Simulation summary

r2SCAN meta-GGA run on ZrSi2-type hafnium digermanide(010) surface (remark: on (010), O next to Hf, H to Ge) finished: energy of H2O's fragments side by side in r2SCAN = -0.56 eV
r2SCAN meta-GGA run on LaTiN2 [P4/nmm], (001) surface (remark: on (001), O next to La, H to N) finished: energy of H2O's fragments side by side in r2SCAN = -1.61 eV
r2SCAN meta-GGA run on perovskite LuGaO3(121) surface (remark: on (121), O next to Ga and Lu, H to O) finished: energy of H2O's fragments side by side in r2SCAN = -1.55 eV
r2SCAN meta-GGA run on Hf5MoSi4(201) surface [P4/m, no. 83] (remark: on (201), O next to Hf, H to Si) finished: energy of H2O's fragments side by side in r2SCAN = -2.34 eV
r2SCAN meta-GGA run on Ni7Ir3(11-2) surface [C2/m, no. 12] (remark: on (11−2), O next to Ni, H to Ir and Ni) finished: energy of H2O's fragments side by side in r2SCAN = -1.04 eV
r2SCAN meta-GGA run on TmFe2Al(0001) surface [P6_3/mmc, no. 194] (remark: on (0001), O next to Al and Tm, H to Fe) finished: energy of H2O's fragments side by side in r2SCAN = -2.84 eV
r2SCAN meta-GGA run on Ti2NbC3(010) surface [Pnma, no. 62] (remark: on (010), O next to Ti, H to C) finished: energy of H2O's fragments side by side in r2SCAN = -0.50 eV
r2SCAN meta-GGA run on Ni3Pt7(11-2) surface [C2/m, no. 12] (remark: on (11−2), O next to Ni and Pt, H to Pt) finished: energy of H2O's fragments side by side in r2SCAN = -0.52 eV
r2SCAN meta-GGA run on LiZrGe(001) surface [P4/nmm, no. 129] (remark: on (001), O next to Li, H to Ge and Zr) finished: energy of H2O's fragments side by side in r2SCAN = -1.67 eV
r2SCAN meta-GGA run on L10 CoPt [P4/mmm], (101) surface (remark: on (101), O next to Co, H to Co and Pt) finished: energy of H2O's fragments side by side in r2SCAN = -0.60 eV
r2SCAN meta-GGA run on Zr3Bi2Te(010) surface [Cmcm, no. 63] (remark: on (010), next to Zr) finished: energy of H2O's fragments side by side in r2SCAN = -3.41 eV
r2SCAN meta-GGA run on CrB-type YCo [Cmcm], (010) surface (remark: on (010), O next to Y, H to Co and Y) finished: energy of H2O's fragments side by side in r2SCAN = -2.90 eV
r2SCAN meta-GGA run on Pd12Cu6Ga(0001) surface [R-3, no. 148] (remark: on (0001), O next to Cu and Pd, H to Pd) finished: energy of H2O's fragments side by side in r2SCAN = -0.40 eV
r2SCAN meta-GGA run on hafnium tin carbide MAX phase(0001) surface (remark: on the Hf side of (0001), next to Hf) finished: energy of H2O's fragments side by side in r2SCAN = -3.70 eV
r2SCAN meta-GGA run on HfZr5N6(131) surface [C2/m, no. 12] (remark: on (131), O next to Zr, H to N) finished: energy of H2O's fragments side by side in r2SCAN = -1.00 eV
r2SCAN meta-GGA run on YZr4N4(310) surface [I4/m, no. 87] (remark: on (310), O next to Y and Zr, H to N) finished: energy of H2O's fragments side by side in r2SCAN = -1.39 eV
r2SCAN meta-GGA run on La4Co2Sn5(20-1) surface [C2/m, no. 12] (remark: on (20−1), O next to La, H to Co and La) finished: energy of H2O's fragments side by side in r2SCAN = -2.37 eV
r2SCAN meta-GGA run on FeCo2Sn3(010) surface [Pmma, no. 51] (remark: on the FeCo2Sn side of (010), next to Co and Fe) finished: energy of H2O's fragments side by side in r2SCAN = -1.27 eV
r2SCAN meta-GGA run on Ti6VGa5(001) surface [P2/m, no. 10] (remark: on (001), next to Ga and Ti) finished: energy of H2O's fragments side by side in r2SCAN = -1.80 eV
r2SCAN meta-GGA run on Nb3Ni2Si [Fd-3m], (110) surface (remark: on the Ni side of (110), O next to Nb, H to Nb and Ni) finished: energy of H2O's fragments side by side in r2SCAN = -3.30 eV
r2SCAN meta-GGA run on UNiGe(101) surface [Pnma, no. 62] (remark: on (101), next to U) finished: energy of H2O's fragments side by side in r2SCAN = -1.33 eV
r2SCAN meta-GGA run on MgZr3N(100) surface [Pm-3m, no. 221] (remark: on the Zr2N side of (100), next to Zr) finished: energy of H2O's fragments side by side in r2SCAN = -2.75 eV
r2SCAN meta-GGA run on NaSrFe4As4(010) surface [Cmmm, no. 65] (remark: on (010), O next to Na and Sr, H to As) finished: energy of H2O's fragments side by side in r2SCAN = -0.68 eV
r2SCAN meta-GGA run on Fe3Co4Ge2(01-13) surface [P-3m1, no. 164] (remark: on (01−13), next to Co and Fe) finished: energy of H2O's fragments side by side in r2SCAN = -1.60 eV
r2SCAN meta-GGA run on Hf3Ge2 [P4/mbm], (001) surface (remark: on the Hf side of (001), next to Hf) finished: energy of H2O's fragments side by side in r2SCAN = -3.82 eV
r2SCAN meta-GGA run on K2InBi(110) surface [Pbcm, no. 57] (remark: on (110), O next to K, H to Bi) finished: energy of H2O's fragments side by side in r2SCAN = -0.55 eV
r2SCAN meta-GGA run on Fe2CoAl(112) surface [Immm, no. 71] (remark: on (112), next to Co and Fe) finished: energy of H2O's fragments side by side in r2SCAN = -1.32 eV
r2SCAN meta-GGA run on ZrTa2AlC2 [P63/mmc], (10-10) surface (remark: on (10−10), O next to Ta, H to Al and Ta) finished: energy of H2O's fragments side by side in r2SCAN = -1.97 eV
r2SCAN meta-GGA run on HfZrC2 [P4/mmm], (110) surface (remark: on (110), O next to Hf, H to C) finished: energy of H2O's fragments side by side in r2SCAN = -1.17 eV
r2SCAN meta-GGA run on stannite Cu2CdSnTe4(001) surface (remark: on (001), O next to Cu, H to Te) finished: energy of H2O's fragments side by side in r2SCAN = 1.38 eV
r2SCAN meta-GGA run on PdTl(11-20) surface [P6_3/mmc, no. 194] (remark: on (11−20), O next to Tl, H to Pd) finished: energy of H2O's fragments side by side in r2SCAN = -0.40 eV
r2SCAN meta-GGA run on Hf4TiN4(001) surface [I4/m, no. 87] (remark: on (001), O next to Hf, H to N) finished: energy of H2O's fragments side by side in r2SCAN = -0.52 eV